compound & symmetry & lab value & method & formation energy [eV/atom] \\
\hline
dichromium triselenide (Cr2Se3) & P-31c, trigonal & Cr2Se3 (γ): formation enthalpy = -246.7 kJ/mol (298 K) & PET-OMat-S (machine-learned potential) & -0.52 \\